DFT results

Formula  System  Method  Remark  Result
pair of neutral N and Kr atoms in vacuum  lowest electronic state found, relative to the separate atoms  scalar-relativistic CCSD(T)  not checked against measurements  E_int at R = 1.6 Å 4.282 eV; E_int at R = 1.8 Å 3.103 eV; E_int at R = 2 Å 2.258 eV; E_int at R = 2.2 Å 1.216 eV; E_int at R = 2.4 Å 0.625 eV; E_int at R = 2.6 Å 0.306 eV
pair of neutral Sc and Pb atoms in vacuum  lowest electronic state found, relative to the separate atoms  scalar-relativistic Hartree-Fock  not checked against measurements  E_int at R = 0.7 Å 769.6 eV; E_int at R = 0.8 Å 467.9 eV; E_int at R = 0.9 Å 298.2 eV
pair of neutral As and Hf atoms in vacuum  lowest electronic state found, relative to the separate atoms  scalar-relativistic Hartree-Fock  not checked against measurements  E_int at R = 0.35 Å 8228.1 eV; E_int at R = 0.4 Å 5566.1 eV; E_int at R = 0.45 Å 3905.2 eV; E_int at R = 0.5 Å 2811.0 eV; E_int at R = 0.6 Å 1497.1 eV; E_int at R = 0.7 Å 822.0 eV
pair of neutral Sc and Hf atoms in vacuum  lowest electronic state found, relative to the separate atoms  scalar-relativistic ωB97M-V  not checked against measurements; lacks spin-orbit coupling, which matters here  E_int at R = 1.6 Å 8.740 eV; E_int at R = 1.8 Å 2.657 eV; E_int at R = 2 Å 0.419 eV; E_int at R = 2.2 Å -0.274 eV
an isolated pair of neutral As and Sn atoms  lowest electronic state found, relative to the separate atoms  scalar-relativistic r2SCAN  not checked against measurements  E_int at R = 1.3 Å 47.08 eV; E_int at R = 1.4 Å 30.12 eV; E_int at R = 1.5 Å 18.84 eV; E_int at R = 1.6 Å 11.21 eV; E_int at R = 1.8 Å 2.605 eV; E_int at R = 2 Å -1.074 eV
an isolated pair of neutral N and Te atoms  lowest electronic state found, relative to the separate atoms  scalar-relativistic CCSD(T)  not checked against measurements  E_int at R = 1.6 Å -1.109 eV; E_int at R = 1.8 Å -2.707 eV
pair of neutral P atoms in vacuum  lowest electronic state found, relative to the separate atoms  scalar-relativistic Hartree-Fock  not checked against measurements  E_int at R = 0.4 Å 1116.8 eV; E_int at R = 0.45 Å 818.6 eV; E_int at R = 0.5 Å 603.7 eV; E_int at R = 0.6 Å 347.3 eV; E_int at R = 0.7 Å 214.6 eV; E_int at R = 0.8 Å 140.2 eV
pair of neutral Rb and Zr atoms in vacuum  lowest electronic state found, relative to the separate atoms  scalar-relativistic CCSD(T)  not checked against measurements  E_int at R = 1.5 Å 31.14 eV; E_int at R = 1.6 Å 21.72 eV; E_int at R = 1.8 Å 10.43 eV; E_int at R = 2 Å 4.946 eV; E_int at R = 2.2 Å 2.317 eV; E_int at R = 2.4 Å 1.073 eV
an isolated pair of neutral Sc and As atoms  lowest electronic state found, relative to the separate atoms  scalar-relativistic PBE0  not checked against measurements  E_int at R = 2 Å -1.487 eV; E_int at R = 2.2 Å -2.309 eV
pair of neutral Ar and Fe atoms in vacuum  lowest electronic state found, relative to the separate atoms  scalar-relativistic PBE0  not checked against measurements  E_int at R = 1.8 Å 3.022 eV; E_int at R = 2 Å 1.520 eV; E_int at R = 2.2 Å 0.868 eV; E_int at R = 2.4 Å 0.555 eV; E_int at R = 2.6 Å 0.374 eV; E_int at R = 2.8 Å 0.250 eV
pair of neutral Ne and Sb atoms in vacuum  lowest electronic state found, relative to the separate atoms  scalar-relativistic LDA  not checked against measurements  E_int at R = 0.2 Å 9245.1 eV; E_int at R = 0.25 Å 5687.4 eV; E_int at R = 0.3 Å 3750.6 eV; E_int at R = 0.35 Å 2614.4 eV; E_int at R = 0.4 Å 1873.2 eV; E_int at R = 0.45 Å 1354.7 eV
an isolated pair of neutral Tc and Cd atoms  lowest electronic state found, relative to the separate atoms  scalar-relativistic ωB97M-V  not checked against measurements  E_int at R = 2.4 Å 0.472 eV; E_int at R = 2.6 Å 0.021 eV
pair of neutral Ca and As atoms in vacuum  lowest electronic state found, relative to the separate atoms  scalar-relativistic Hartree-Fock  not checked against measurements  E_int at R = 1.8 Å 7.096 eV; E_int at R = 2 Å 3.785 eV; E_int at R = 2.2 Å 1.830 eV; E_int at R = 2.4 Å 0.464 eV
pair of neutral Tc and W atoms in vacuum  lowest electronic state found, relative to the separate atoms  scalar-relativistic MP2  not checked against measurements; lacks spin-orbit coupling, which matters here  E_int at R = 1.1 Å 126.5 eV; E_int at R = 1.2 Å 71.06 eV; E_int at R = 1.3 Å 38.19 eV; E_int at R = 2 Å -3.103 eV
pair of neutral V and Tc atoms in vacuum  lowest electronic state found, relative to the separate atoms  scalar-relativistic MP2  not checked against measurements  E_int at R = 0.3 Å 6741.2 eV; E_int at R = 0.35 Å 4497.2 eV; E_int at R = 0.4 Å 3129.3 eV; E_int at R = 0.45 Å 2247.8 eV; E_int at R = 0.5 Å 1649.7 eV; E_int at R = 0.6 Å 935.3 eV
pair of neutral Hg atoms in vacuum  lowest electronic state found, relative to the separate atoms  scalar-relativistic CCSD(T)  not checked against measurements  E_int at R = 2.4 Å 1.231 eV; E_int at R = 2.6 Å 0.533 eV; E_int at R = 2.8 Å 0.219 eV; E_int at R = 3 Å 0.074 eV